DFT results

compound	system	method	remark	result
polar o-phase (Pca21) HfO₂ (111) film with 5 layers of metal ions and vacuum on both sides	polar axis ∥ c, surface O-to-F exchange (2 F per O) at a coverage of 4 exchanged O per 45 Å² on each face	one-shot HSE06 on r²SCAN+rVV10 orbitals and geometries	not checked against measurements; the k-mesh can miss a band edge	bulk-referenced electron affinity (positive polarization face) 3.14 eV; Eea relative to the bulk conduction-band edge (negatively polarised face) 4.52 eV
polar o-phase (Pca21) Hf₀.₅Zr₀.₅O₂ (110) film with 8 layers of metal ions and vacuum on both sides	polar along c, Hf and Zr ordered in alternate layers, after adsorption of 1 NH₃ on each face of the 37 Å² cell	one-shot HSE06 on r²SCAN+rVV10 orbitals and geometries	not checked against measurements; sensitive to the arrangement of H; the k-mesh can miss a band edge	electron affinity measured from the bulk EC to the mean of the two surface vacuum levels 1.12 eV